| Formula | System | Method | Remark | χ (from bulk CBM, face with higher E_vac) [eV] | Electron affinity from the bulk CBM at the surface with the lower vacuum level [eV] |
|---|---|---|---|---|---|
| unsupported 8-cation-layer Hf₀.₅Zr₀.₅O₂ (112) slab cleaved from the tetragonal P42/nmc phase | orientation given in the axes of a 3.6 × 3.6 × 5.2 Å cell, Hf planes alternating with Zr planes, 1 HF per surface, in-plane cell area 37 Å² | r2SCAN+rVV10 | not checked against measurements; it may have no barrier to the lower form; sensitive to the arrangement of H; only metastable; the k-mesh can miss a band edge | 3.91 | 3.81 |
| a free-standing (100) film of 8 cation layers cut from tetragonal (P42/nmc) ZrO2 | indexed on a 3.6 × 3.6 × 5.2 Å cell, with 3 × (O replaced by NH) on each face per 37 Å² cell | one-shot HSE06 on r2SCAN+rVV10 orbitals and geometries | not checked against measurements; it may have no barrier to the lower form; sensitive to the arrangement of H; only metastable; the k-mesh can miss a band edge | 0.63 | 0.55 |